Computed values

* reaction Ti(N(CH3)2)3(Cp)* → Ti(cyclo[CCHCHCHCH])(N(CH3)2)3* + H* on N/Ti-terminated TiN(100): RPBE//rev-vdW-DF2 (remark: the reactant is unbound in this method, so this means little) activation energy (Ea) relative to the adsorbed reactant state 2.01 eV
* H interstitial in amorphous In-Ga-Zn-O (In:Ga:Zn = 10:1:1), 177-atom sample no. 5: HSE06 (remark: a learned potential made the glass; not checked against measurements; the RPA puts such levels lower in energy) E_CBM − ε(+1/-1) for the lowest-energy site at each q (hydride only at q = -1) -1.40 eV, EC − ε(+1/-1) with each charge state at its lowest-energy site -1.04 eV
* NH₂/NH-terminated amorphous Si₃N₄ (4.3 NH₂/nm², 4.3 NH/nm²), bis(ethylcyclopentadienyl)ruthenium adsorbed on a full inhibitor layer of 2,2,6,6-tetramethyl-3,5-heptanedione (enol) (bound by Hthd + NH2* → C11H19O2* + NH3; 1.7 per nm²), less one molecule per cell,, 1.16 nm² cell: r²SCAN+rVV10 (remark: not checked against measurements; crowded by its periodic images; one patch of a glass that a learned potential made; the reference layer relaxed to a lower form; the slab has a lower form) ΔE_ads for the molecularly adsorbed state (negative = stable) -1.05 eV
* amorphous In-Ga-Zn oxide (In:Ga:Zn = 4:1:1), hydroxyl's H at an O vacancy holding two H (charge +2): r2SCAN (remark: such values missed their lab check, which had only other elements; a learned potential made the glass; some sites include a lasting rearrangement of the glass) arithmetic mean of the ²H C_Q magnitudes at 4 sites 0.216 MHz, lowest absolute value of C_Q(²H) across 4 sites 0.165 MHz, ²H C_Q magnitude (max. of 4 sites) 0.283 MHz, standard deviation (1σ) of the magnitude of the ²H quadrupolar coupling constant C_Q over 4 sites 0.055 MHz
* a-In-Zn-O (cation ratio In:Zn = 1:5), O atom (bonded to 3 In and 2 Zn; to 2 In and 2 Zn without the defect; 3.49 Å from the defect) at an O vacancy (charge 0; the missing O was bonded to 3 In and 2 Zn; nearest metals In at 1.5 Å, Zn at 2.2 Å, Zn at 2.3 Å, In at 2.6 Å and In at 2.6 Å): HSE06 on r²SCAN geometries (remark: such values missed their lab check; a learned potential made the glass) nuclear quadrupole coupling constant C_Q of ¹⁷O 2.71 MHz
* C40 MoSi₂, Ru at an interstitial site (Ruᵢ), in the growth that favours it most, with chemical potentials relative to the elements of -0.83 eV for Ru: r²SCAN with HSE06 band edges (remark: an unsure finite-size correction; a lower state may be missing; not checked against measurements) defect formation energy at the valence band maximum (q = -2) 6.04 eV, defect formation energy at the valence band maximum (q = -4) 7.38 eV, formation energy for EF in the middle of the band gap 5.50 eV
* gas-phase reaction Sc(acac)3 → Sc(CH3C(O)CHC(CH2)O)(acac) + Hacac, Hacac: acetylacetone (enol), acac: acetylacetonate: RPBE//ωB97M-V (remark: the same calculation in ωB97M-V missed its lab check on main-group barriers; the saddle lies below the separated products) enthalpy barrier at 298 K for one step 186.3 kJ/mol
* isolated neutral Mn–Ga diatomic system, lowest electronic state found, head-on collision, by centre-of-mass energy: scalar-relativistic MP2 (remark: not checked against measurements) turning-point distance for a collision energy of 3000 eV 0.3778 angstrom
* o-HfO₂ (Pca2₁, #29), C–C complex (C_O–C_O), in its lowest form at each charge: DD-r²SCAN (remark: the supercell may bias an open shell's anisotropy; not checked against measurements) ∂E^f/∂ε_biax, (001) plane, tensile ε > 0, q = +1, EF = VBM -347 meV/%, first derivative of the defect formation energy with respect to tensile strain, [100] uniaxial stress, q = +1, Fermi level pinned at the top of the valence band -140 meV/%
* Si₂ON₂ (Cmc2₁, #36), P replacing O (P_O), in the growth that favours it most, with chemical potentials relative to the elements of -0.11 eV for P and -4.54 eV for O: r²SCAN with HSE06 band edges (remark: not converged with the cell's size; not checked against measurements) defect formation energy at the valence band maximum (q = +1) 1.38 eV, defect formation energy at the valence band maximum (q = 0) 2.53 eV, defect formation energy at the valence band maximum (q = -1) 5.59 eV, formation energy for EF in the middle of the band gap 2.28 eV
* α-cristobalite SiO₂(101) with a single-silanol density of 4.9 nm⁻², band of the bend of OH bonded to Si (the higher in wavenumber of 2 such; one mode per cell) at the reacting site after the step O-HfCl3* + N2H4 → O-HfCl2(NHNH2)* + HCl (earlier: HfCl4 binds at O-H and loses Cl as HCl), 1.6 nm² cell: r²SCAN+rVV10 (remark: the product may have lower forms) contribution of the assigned motion to the band 78 %
* isolated neutral Na–Cl diatomic system, lowest electronic state found, spin-unrestricted: scalar-relativistic PBE0 (remark: unlike r2SCAN's) net number of unpaired spins at a separation of 0.125 Å 2, net number of unpaired spins at a separation of 0.15 Å 2, net number of unpaired spins at a separation of 0.2 Å 2, net number of unpaired spins at a separation of 0.25 Å 2, net number of unpaired spins at a separation of 0.3 Å 2
* amorphous InGaZnO4 (cooled at 3 K/ps), Zn atom (with a share of the trapped electrons; neighbours O at 2.01, 2.07 and 2.07 Å; nearest metal Ga at 2.40 Å; 1.41 Å from the defect) at an O vacancy holding one H (charge -1; as H on metal; the missing O was bonded to 2 In and 1 Zn; nearest metals Zn at 1.4 Å, Ga at 1.5 Å, In at 2.4 Å, Zn at 2.9 Å and Zn at 3.5 Å): r2SCAN (remark: such values missed their lab check; a learned potential made the glass; metals trap two of the electrons, and in HSE06 such forms are almost never as stable as charge +1) ⁶⁷Zn C_Q -24.6 MHz, EFG tensor asymmetry 0.52
* H atom transfer from adsorbed SiH₄ to the Si-terminated Mo₅Si₃(110) surface, leaving SiH₃*: harmonic transition-state theory on r²SCAN+rVV10//rev-vdW-DF2 (remark: the same calculation in rev-vdW-DF2 missed its lab check on barriers; it probably has a faster way to split; only an estimate, as no saddle converged) log10 k_fwd (s⁻¹) at 200 °C 10.6, log10 k_fwd (s⁻¹) at 300 °C 11.1, log10 k_fwd (s⁻¹) at 400 °C 11.4, log10 of the reverse reaction rate per site in s⁻¹ at unit coverages and 300 °C 4.7, log10 γ at 300 °C, γ = reaction probability per gas-surface collision 0.0
* AlAs (F4̄3m, #216), in shear on (111) along [1-10], other stresses relaxed: r2SCAN minimum phonon frequency over q-points commensurate with a small supercell at a shear strain of 31.5% (excluding acoustic modes at Γ, imaginary given as negative) 2.11 THz
* amorphous In-Ga oxide (In:Ga = 1:5), nearest metal to an H on metal at an O vacancy holding two H (charge 0): r²SCAN ΔSCF (remark: not checked against measurements; a learned potential made the glass) mean Ga 2p core-level binding-energy shift over 4 Ga sites (relative to the Ga mean in the defect-free film) -0.47 eV, lower end of the range of Ga 2p binding-energy shifts ΔEb at 4 Ga sites (zero at the Ga mean of the film without defects) -0.63 eV, Ga 2p core-level binding energy shift relative to the Ga average in the defect-free film (maximum over 4 sites where the atom is Ga) -0.35 eV, 1σ scatter in ΔEB(Ga 2p) over 4 sites where the atom is Ga 0.12 eV
* gas-phase dissociation Si(CH2Ph)Cl3⁺ → Si(CH2Ph)Cl2⁺ (rearranged) + Cl: ωB97M-V//ωB97X-D3(BJ) (remark: not checked against measurements) E_diss at 0 K 2.88 eV
* SiMe3(NMe2) adsorbed on 4H-SiC(0001), with one OH on each top Si atom, coverage 1.02 per nm², intact: r²SCAN+rVV10 (remark: an idealized termination) d_min(H···N) for O-H···N hydrogen bonds donated by the surface 1.98 angstrom, maximum change in Si–N bond length upon adsorption 0.027 angstrom, maximum change in C–N bond length upon adsorption 0.013 angstrom, maximum change in Si–C bond length upon adsorption -0.010 angstrom
* Al₃Sc (Pm3̄m, #221), stoichiometric crystal: RPBE + transition-state theory with r²SCAN vibrations (remark: the same calculation in r2SCAN missed its lab check on diffusion in compounds; a lower path may exist) activation energy for net-transport (not tracer) diffusion of Al at 300 °C 1.98 eV, log10 of the mass-transport (non-tracer) diffusion coefficient of Al in cm²/s at 100 °C -28.3, log10 of the mass-transport (non-tracer) diffusion coefficient of Al in cm²/s at 300 °C -18.9, log10 of the mass-transport (non-tracer) diffusion coefficient of Al in cm²/s at 400 °C -16.3
* La₂Zn₃Ge₆ (Cmcm, #63), r2SCAN structure, axes c < a < b: r²SCAN+SOC + Boltzmann transport with a constant mean free path (remark: the same calculation in r2SCAN missed its lab check; so anisotropic that a polycrystal's value can lie far from the mean) apparent carrier concentration from the magnitude of the mean Hall coefficient at 295 K 0.593 ×10²² cm⁻³, μH(295 K) per nm of mean free path 2.47 cm2/V·s
* wz-CoO(0001) with 5.7 bridging OH nm⁻², as a model of the native oxide on cobalt, reaction [C2H3O2]* + MoCl5 → Cl* + [C2H3O2]MoCl4* at a full inhibitor layer of acetic acid (bound by AcOH + OH* → C2H3O2* + H2O; 5.7 per nm²), 1.40 nm² cell: r²SCAN+rVV10 (remark: not checked against measurements; its electronic state is in doubt; other bonds change too) reaction energy from the separated reactants to the adsorbed products -1.04 eV
* wurtzite ZnO with Mg on 50% of the cation sites, stress-free, one quasi-random Zn24Mg24O48 cell: r²SCAN+rVV10 mean in-plane Born effective charge of Zn (plane normal to c) 1.98 e, mean Born effective charge of zinc parallel to the c axis 2.02 e, mean in-plane Born effective charge of Mg (plane normal to c) 1.87 e, mean Born effective charge of magnesium parallel to the c axis 1.95 e, mean in-plane Born effective charge of O (plane normal to c) -1.92 e, mean Born effective charge of oxygen parallel to the c axis -1.99 e
* a free-standing (110) film of 6 cation layers cut from tetragonal (P42/nmc) Hf0.5Zr0.5O2, indexed on a 3.6 × 3.6 × 5.2 Å cell, Hf and Zr in alternate planes, with 1 × (3 O replaced by 2 N) on each face per 26 Å² cell: r²SCAN+rVV10 (remark: not checked against measurements; the film left that phase as it relaxed, and what it became depends on the search) ⟨M–N⟩ bond length of 4-coordinated N at the higher-vacuum-level termination 2.19 angstrom, avg. N Bader charge (bound to 4 cations, higher-E_vac face) -1.73 e, ⟨M–O⟩ bond length of 2-coordinated O at the higher-vacuum-level termination 2.03 angstrom, avg. O Bader charge (bound to 2 cations, higher-E_vac face) -1.29 e
* clean Cu(111), reaction HfCl4 → HfCl3* + Cl* at a full inhibitor layer of diethyl sulfide (bound by Et2S → C4H9S* + ½ H2; 2.7 per nm²), less one molecule per cell,, 1.48 nm² cell, gas at 10 Pa: transition-state theory on rev-vdW-DF2//r²SCAN+rVV10 (remark: not checked against measurements; the inhibitors move aside, over an unknown barrier; the product can fall back, so it assumes a further step that takes 1 s; with estimated vibrations) log10(r_net / s⁻¹) per site at 150 °C, competing reactions neglected -1.8, log10(r_net / s⁻¹) per site at 250 °C, competing reactions neglected -3.6, log10(r_net / s⁻¹) per site at 350 °C, competing reactions neglected -5.0
* BaTiO₃-based perovskite alloy with 1 Ga on the Ti sublattice and 1 F on the O sublattice per 8 formula units, lowest arrangement found, stress-free, space group Cm: DD-PBE0 on r²SCAN+rVV10 geometries (remark: not checked against measurements) computed energy band gap 3.59 eV
* bare Ru(0001), Pt atom (bonded to 6 C, and to Ru of the surface) of intact adsorbed Pt(MeCp)Me3, coverage 0.99 per nm²: r²SCAN ΔSCF on r²SCAN+rVV10 geometries (remark: not checked against measurements; partly dissociated, with a bond stretched by over 18%; at best metastable, as a reacted form is lower; less sure for a transition metal in a compound) core-level Pt 4f7/2 binding-energy shift (relative to Pt bonded to 8 C in gaseous Pt(MeCp)Me3, after adding the adsorbate-free surface's work function) -0.89 eV, initial-state part of the Pt 4f7/2 shift (relative to Pt bonded to 8 C in gaseous Pt(MeCp)Me3, after adding the adsorbate-free surface's work function) 1.76 eV, final-state (screening) part of the Pt 4f7/2 shift (relative to Pt bonded to 8 C in gaseous Pt(MeCp)Me3, after adding the adsorbate-free surface's work function) -2.65 eV
* B1 MgO, H–vacancy complex (Hᵢ–V_Mg), charge 0, spin 1/2, about C4v symmetry, nucleus: Mg with 6 O at 2.01 to 2.23 Å, 2.23 Å from the atom with the most spin: PBEsol on HSE06 geometries (remark: HSE06, which gave the structure, may spread the hole too far; the isotropic part lacks core polarization) ²⁵Mg Fermi contact term a_iso 2.74 MHz, anisotropic ²⁵Mg hyperfine coupling constant b (A∥ = a + 2b) -0.48 MHz
* V_O with 2 added H near the a-SiO₂/a-InGaZnO₄ interface, 3.3 Å into the amorphous InGaZnO4 from interface 1: HSE06 (remark: one site in one model; includes a wider rearrangement of the stack; a lower structure may be missing; the passivant doesn't stay bonded at the defect; an unsure charge correction; not checked against measurements) dissociation energy into 2 separate interstitial H atoms 6.0 Å into amorphous InGaZnO₄ (positive if bound), Fermi level at the valence band maximum of amorphous InGaZnO₄ -0.59 eV, energy gained by binding 2 separate interstitial H atoms from 6.0 Å into a-InGaZnO₄ (positive if bound), EF at the middle of the a-InGaZnO₄ band gap -0.59 eV, binding energy (positive if bound) relative to 2 separate atoms of interstitial H 6.0 Å into the amorphous InGaZnO₄, Fermi level at the CBM of amorphous InGaZnO₄ -0.59 eV
* gaseous GaC5H15N2 in the saturated vapor over solid Ga2(NMe2)4(Me)2, molecular crystal, space group P21/c, 4 formula units per primitive cell, an ordered model of a disordered crystal: r²SCAN-D4//rev-vdW-DF2 (remark: the same calculation in rev-vdW-DF2 missed its lab check on differences between like compounds; melting and decomposition are ignored; this method overstates metal-organics' vapor pressures, on average over tenfold) mol. frac. at temp. where VP is 1 Torr 8.9e-07
* XeF₂/r-SnO₂(110) (clean), coverage 0.78 per nm², intact: r²SCAN+rVV10 (remark: at best metastable, as a reacted form is lower in r2SCAN+rVV10) E_def(surface) 0.15 eV, ΔE_def of the adsorbate 0.19 eV, interaction energy of the deformed adsorbate and surface -1.61 eV, ΔEc,nl on adsorption (nonlocal dispersion term) -0.27 eV, ΔZPE of adsorption 0.02 eV, highest harmonic vibrational frequency of the adsorbate 572 1/cm
* diamond cubic Si (Fd-3m), Al on Si's site next to a vacancy of Si, net spin 2 μB at charge -1 and 1 μB at charge -2: DD-r²SCAN (remark: the spin is unsure; it has rearranged away from the named sites) (−/2−) level relative to the valence band maximum 0.91 eV, (−/2−) level's depth below the conduction band minimum 0.24 eV
* loss of hydrogen to the surface, cyclo[CH₂CH₂CH₂CH₂CH₂CH₂]* → cyclo[CH₂CH₂CH₂CH₂CH₂CH]* + H*, on Si-terminated C54-TiSi₂(111): rev-vdW-DF2 (remark: not checked against measurements) reaction energy with each species adsorbed separately 0.09 eV